First-principles data

Task: estimate the rev-vdW-DF2 result for SiH2Cl adsorbed on Si-terminated IrSi(011) (axes b < a < c) precovered with 2.5 CH2CHCH2 per nm² (surface cell area 1.57 nm²).
Answer: shortest bond from adsorbate Si to surface Ir 2.31 Å, shortest bond from adsorbate H to surface Ir 1.70 Å, longest Si-H bond length within the adsorbate 1.80 Å and Si-Cl bond length within the adsorbate 2.10 Å